orthorhombic Pca2_1 ZrO2 with Y and Gd on 6.25% and 6.25% of the cation sites and compensating V_O on 3.12% of the O sites (no applied stress, one SQS realization with cell contents Zr28Y2Gd2O62) was studied in DFT-LDA (remark: not checked against measurements; a more distorted form of the stress-free polar phase is lower), where its bulk modulus (Voigt–Reuss–Hill average) equals 213 GPa and its Hill-averaged shear modulus equals 86 GPa.